DFT results

[optB88-vdW] Pt2CuAl (No. 139): electronic density of states near the Fermi level (within about 0.2 eV) = 0.235 states/eV per atom, mean Fermi speed = 9.671 10⁵ m/s
[TM] wolframite-type ScTaO4 (No. 13), tellurium incorporated on the scandium sublattice, substitution level 1/8: net μ_spin per cell = 1 Bohr magnetons, maximum site-projected spin moment = 0.418 Bohr magnetons
[LDA] Ta2WCu, (110) film, about 9 Å thick, with Pt for the outermost Cu: electronic density of states near the Fermi level (within about 0.2 eV) = 0.779 states/eV per atom
[PBEsol] Sc2Ru3Al(100) surface (No. 65), film thickness 6.5 Å: WF = 4.42 eV